tetragonal Rh4PtAl5 (space group #123) / r²SCAN / V/N 13.5 Å³/atom
U2AsN2 (space group P-3m1) / MACE-MPA-0 (machine-learned potential) / V/N 17.0 Å³/atom
tetragonal IrRh2Pt12 (space group #87) / GGA-PBEsol / V/N 14.7 Å³/atom
monoclinic InAl2GaBP5 (space group #8) / PET-OMat-S (machine-learned potential) / V/N 20.0 Å³/atom
P2-type sodium cobalt oxide / HSE06 / V/N 9.3 Å³/atom
orthorhombic Cu2SiS3 (space group #36) / HSE06 / V/N 17.9 Å³/atom
monoclinic Ca2LaYAg2Te6 (space group #12) / MACE-MPA-0 (machine-learned potential) / V/N 30.9 Å³/atom
rhombohedral Hf2GaN (space group #166) / GGA-PBEsol / V/N 15.1 Å³/atom
triclinic Ba4Zn2AsP3 (space group #1) / SevenNet-0 (machine-learned potential) / V/N 31.6 Å³/atom
LaCeIr2Ga6 (space group Amm2) / GGA-PBEsol / V/N 19.0 Å³/atom
tetragonal SrPd2GaSi (space group #129) / r²SCAN / V/N 19.2 Å³/atom
tetragonal Li4AlGa3Se8 (space group #119) / HSE06 / V/N 23.1 Å³/atom
monoclinic SbS2 (space group #12) / r2SCAN+rVV10 / V/N 23.9 Å³/atom
orthorhombic TaRh2 (space group #65) / optB88-vdW / V/N 15.3 Å³/atom
B4AsP3 (space group P-43m) / GGA-PBEsol / V/N 12.0 Å³/atom
ZrNb4Mn5 (space group P4/mmm) / r²SCAN / V/N 14.5 Å³/atom
monoclinic AuCuGe4P4 (space group #13) / GGA-PBEsol / V/N 18.1 Å³/atom
tetragonal Zr3TiPt4Pd8 (space group #139) / GGA-PBEsol / V/N 15.4 Å³/atom
Zr4PtIn2Ga (space group I4/mmm) / r²SCAN / V/N 20.2 Å³/atom
rhombohedral V7Fe6 (space group #166) / PET-OMat-S (machine-learned potential) / V/N 12.2 Å³/atom
tetragonal Na2BeGeSe4 (space group #82) / AM05 / V/N 24.3 Å³/atom
orthorhombic TiW2Al9 (space group #69) / LDA / V/N 14.6 Å³/atom
hexagonal TaRuGe (space group #187) / GAM / V/N 15.2 Å³/atom
cubic ZrAuZn2 (space group #216) / r2SCAN+rVV10+SOC / V/N 16.7 Å³/atom